formula  space group  theory  remark  energy of formation [eV per atom]
ZrMn3Pd12  P4/mmm  r2SCAN  -  -0.50
Ru2NiCu2Al5  Cm  optB86b-vdW  doubtful: it includes the strain energy of another functional's geometry  -0.35
Zn4CdS4Te  I4/m  SevenNet-l3i5 (machine-learned potential)  -  -0.41
Sc6Bi2SbS3  C2/m  PET-OMat-S (machine-learned potential)  -  -1.25